A (100)-oriented film of InGaN2 (about 8 Å thick ({11-20} on the underlying hexagonal axes), with Sc for the outermost In) was studied in DFT (PBEsol), where its theoretical electronic band gap equals 1.29 eV.

A free-standing 2D crystal of Ge3Te4 (R-3m, No. 166) (2 layers) was studied in rVV10 (remark: doubtful), where its density of states within about 0.2 eV of the Fermi energy equals 0.711 states/eV per atom.

Within r2SCAN+rVV10, a neutral antimony vacancy defect (8-fold site) in La3ZrSb5 (P6_3/mcm, No. 193) (36-atom cell) is found to have a density of states within about 0.4 eV of the Fermi energy of 0.328 states/eV per atom.

A neutral Y vacancy (site 2 of 3) in Y6ScAlN8 (R-3m) (48-atom cell) was studied in r2SCAN meta-GGA (remark: doubtful: the moment doesn't fit the electron count, so bands are partly filled on this k-mesh), where its total spin moment ms of the cell equals 2.194 μB and its largest local spin magnetic moment μ_spin equals 0.306 μB.

Within HSE06 hybrid DFT, substitutional tin on the indium site (next to 2 As and 2 Sb) in In3Al3As4Sb2 (Cm, No. 8) (1 in 9) (remark: doubtful: it includes the strain energy of another functional's geometry) is found to have a substitutional energy of 1.25 eV.

Within vdW-DF-C09, neutral interstitial nitrogen in Ti3InN (Cmmm, No. 65) (30-atom cell) is found to have a density of states within about 0.4 eV of the Fermi energy of 0.662 states/eV per atom.

The (11-20) surface of ZnAl4As4Se (R3m) (8.0 Å film) was studied in HSE06 hybrid DFT, where its theoretical minimum vertical band gap equals 2.115 eV.

A (100)-oriented film of YSc2Sb3 (about 8 Å thick ({110} on the underlying cubic axes), with Lu for the outermost Y) was studied in HISS, where its density of states within about 0.2 eV of the Fermi energy equals 0.084 states/eV per atom.

In4PAs3 (R-3m, No. 166) was studied in r2SCAN meta-GGA, where its density of states within about 0.2 eV of the Fermi energy equals 0.519 states/eV per atom.

Within r2SCAN+SOC, the (10-10) face of SrGa5 (P6/mmm, No. 191) (11.8 Å film) (remark: doubtful) is found to have a density of states within about 0.2 eV of the Fermi energy of 0.481 states/eV per atom.

Within r2SCAN meta-GGA, substitutional silver on the hafnium site (4-fold site) in Hf3Ge2 (P4/mbm, No. 127) (1 in 18) is found to have a density of states within about 0.4 eV of the Fermi energy of 0.520 states/eV per atom.

Within DFT (PBEsol), Ba2Au2Al6Si3 (I4mm, No. 107) is found to have a density of states within about 0.4 eV of the Fermi energy of 0.317 states/eV per atom.

Within HSE06 hybrid DFT, Pb7HgTe8 (Pmmm, No. 47) is found to have a theoretical max. energy gap near EF of 0.425 eV and a theoretical HOMO-LUMO energy gap ΔEHL of 0.425 eV.

Within r2SCAN meta-GGA, the (100) surface of TlSe-type InGaSe2 (I4/mcm) (8.1 Å film) is found to have a density of states within about 0.2 eV of the Fermi energy of 0.123 states/eV per atom.

Within PET-MAD-S 1.6 (machine-learned potential), CaPd2Au4 (I4/mmm, No. 139) is found to have a formation energy per atom of -0.43 eV atom⁻¹.

Substitutional tellurium on the phosphorus site (9-fold site) in Pd2P (Cmc2_1, No. 36) (12.5% Te) was studied in HISS, where its density of states within about 0.4 eV of the Fermi energy equals 0.224 states/eV per atom.

Within HISS+SOC, the (100) face of In3NSb2 (I-4m2, No. 119) (8.4 Å film) (remark: doubtful: it includes the strain energy of another functional's geometry) is found to have a surface energy γ of 0.31 J/m^2.

Within HSE06 hybrid DFT, Zr4GaB (P4/mcc, No. 124) is found to have a theoretical electronic band gap of 0.00 eV.

The (010) face of marcasite-type OsTe2 (12.8 Å film) was studied in r2SCAN meta-GGA, where its average distance from each atom to its closest neighbor equals 2.600 Å, its distance between the top and bottom atomic planes of the slab equals 11.48 Å and its minimum interatomic distance equals 2.507 Å.

PbCd3Se2TeS (Fmm2, No. 42) was studied in HSE06 hybrid DFT, where its density equals 5.597 g cm⁻³, its average distance from each atom to its closest neighbor equals 2.667 Å, its cell length a equals 8.827 Å, its length of lattice vector b equals 8.920 Å, its unit-cell parameter c equals 25.98 Å and its mean separation ⟨d⟩ between tellurium and its 4 closest neighbors equals 2.903 Å.

A neutral scandium antisite on the palladium site (next to 3 In and 6 Sc) in Sc3Pd2In4 (P-6, No. 174) (27-atom cell, from the pure elements) was studied in DFT (PBEsol), where its formation energy equals 2.92 eV.

A neutral Zn-on-Ag antisite in MgAgZn2 (I-4m2) (32-atom cell) was studied in HSE06 hybrid DFT, where its density of states within about 0.4 eV of the Fermi energy equals 0.231 states/eV per atom.

BaSrMg2Si2 (P4mm, No. 99) was studied in optPBE-vdW, where its density of states within about 0.4 eV of the Fermi energy equals 0.146 states/eV per atom.

Within HSE06 hybrid DFT, substitutional potassium on the rubidium site in RbICl (P-1, No. 2) (1 in 10) is found to have a theoretical max. energy gap near EF of 2.991 eV and a theoretical HOMO-LUMO energy gap ΔEHL of 2.991 eV.